Simulation summary

crystal, space group, case, theory, result
Si4C3Ge, Pm, -, r²SCAN, mean density of states in a window of roughly ±0.4 eV centred on EF 0.087 states/eV per atom
Mn2GaAlSn2, P4mm, "neutral Sn vacancy (next to 4 Al, 1 Ga and 4 Mn), 24-atom cell", r²SCAN, mean density of states in a window of roughly ±0.4 eV centred on EF 0.482 states/eV per atom; DOS spin polarization near EF -30.54 %; net spin magnetization integrated over the cell 27 Bohr magnetons; largest atomic spin magnetic moment 3.553 Bohr magnetons
CoGe2Pt3Si2, "Pm, #6", "Pt_Co (q = 0) center, supercell size: 32 atoms", r²SCAN, mean density of states in a window of roughly ±0.4 eV centred on EF 0.247 states/eV per atom
Al3Au2Co2In3, "Pm, #6", -, GGA-PBE, mean density of states in a window of roughly ±0.4 eV centred on EF 0.360 states/eV per atom